Calculated properties

O-site C in alpha-Al2O3 (R-3c) (lowest-energy structure taken separately for each charge) was studied in HSE06 (remark: the supercell may bias an open shell's anisotropy; not checked against measurements), where its CTL (-1/-2) referenced to the valence band edge, cell volume changed hydrostatically by -1.5% equals 5.526 eV, its CTL (-1/-2) referenced to the valence band edge, cell volume changed hydrostatically by +1.5% equals 5.274 eV, its Fermi level above EV at which the stable charge state changes between -1 and -2, with -2% biaxial strain in the (001) plane equals 5.556 eV, its Fermi level above EV at which the stable charge state changes between -1 and -2, with +2% biaxial strain in the (001) plane equals 5.022 eV, its CTL (-1/-2) from the valence band edge at -1% strain, [100] uniaxial loading, most favourable orientation equals 5.405 eV and its CTL (-1/-2) from the valence band edge at +1% strain, [100] uniaxial loading, most favourable orientation equals 5.316 eV. Al-site Cr in wurtzite AlN (P6_3mc) (lowest-energy structure taken separately for each charge) was studied in HSE06 (remark: not checked against measurements), where its CTL (0/-1) referenced to the valence band edge, cell volume changed hydrostatically by -1.5% equals 3.668 eV, its CTL (0/-1) referenced to the valence band edge, cell volume changed hydrostatically by +1.5% equals 3.543 eV, its Fermi level above EV at which the stable charge state changes between 0 and -1, with -2% biaxial strain in the (001) plane equals 3.876 eV, its Fermi level above EV at which the stable charge state changes between 0 and -1, with +2% biaxial strain in the (001) plane equals 3.297 eV, its CTL (0/-1) from the valence band edge at -1% strain, [100] uniaxial loading, most favourable orientation equals 3.682 eV and its CTL (0/-1) from the valence band edge at +1% strain, [100] uniaxial loading, most favourable orientation equals 3.576 eV.